Compound & Functional & Remark & Result \\
\hline
a single Au adatom on Ru(0001) under 1.5% of biaxial compression & r²SCAN+rVV10 & the program warned about an electronic state & distance to the closest Ru atom at the transition state for the easiest surface hop 2.61 Å; adatom height at the transition state of the easiest hop, relative to the clean surface's outermost atom 2.21 Å; Bader charge at the saddle point for the most favorable hop -0.25 e; absolute value of the Hirshfeld-projected spin moment on the adatom, easiest-hop TS 0.00 μ_B \\
a single F adatom on bare RuO2(110) & rev-vdW-DF2 & - & shortest adatom–Ru bond length at the global-minimum site 1.90 Å; height h at the preferred adsorption site, above the top atom of the clean surface 0.69 Å; Bader charge in the most favourable adsorption site -0.57 e; unsigned Hirshfeld spin moment of the adatom in its ground-state adsorption site 0.00 μ_B \\